{"formula": "ZnMg5Se4Te2", "sg": "P3m1", "xc": "r2SCAN", "cell volume per atom [Å^3/atom]": 27.9}
{"formula": "RuO4", "sg": "C2/c", "case": "-1% biaxial strain in the (100) plane", "xc": "GW (G₀W₀@r2SCAN)", "calculated minimum direct energy gap [eV]": 4.847}
{"formula": "CdBe2S2Se", "sg": "R3m", "xc": "PET-OMAD-S (machine-learned potential)", "E_form [eV atom⁻¹]": -0.73}
{"formula": "CdSiAs2", "sg": "Ama2", "xc": "WC", "cell volume per atom [Å^3/atom]": 24.1}
{"formula": "Pb3Mg3SSe5", "sg": "P3m1", "case": "+1.5% shear deformation between [0001] and [1-100]", "xc": "rSCAN", "calculated band gap [eV]": 0.78}
{"formula": "MoCo4Al5", "sg": "P4/mmm", "xc": "PBEsol", "E_form [eV atom⁻¹]": -0.50}
{"formula": "Sn4STe3", "sg": "R3m", "case": "lattice parameters set to Ge4STe3 values", "xc": "MACE-MPA-0 (machine-learned potential)", "bulk modulus B [GPa]": 78}
{"formula": "In3PAsSb", "sg": "Pm", "case": "-3.6% uniaxial strain along [100]", "xc": "r2SCAN", "threshold energy for strong absorption (10 per micrometer) [eV]": 1.755, "spectral reflectance at 589 nm [%]": 37.99, "n(589 nm)": 3.950, "n(193 nm)": 1.070, "k at 193 nm": 2.360}
{"formula": "Mn3Co5", "sg": "Pmm2", "case": "biaxial ε∥ = +3%, (001) plane", "xc": "MEAM (force field)", "cell volume per atom [Å^3/atom]": 11.6}
{"formula": "Co3Pt3Cu", "sg": "Cm", "xc": "EAM (force field)", "remark": "without LO-TO splitting", "highest optical phonon frequency at Γ [1/cm]": 263}
{"formula": "Ni3Co2", "sg": "Cmmm", "xc": "RPA@PBEsol", "remark": "doubtful: it includes the strain energy of another functional's geometry", "E_form [eV atom⁻¹]": 0.09}
{"formula": "C8H18N2O4", "sg": "C2/m", "xc": "r2SCAN+D3(BJ)-ATM", "calculated band gap [eV]": 5.47}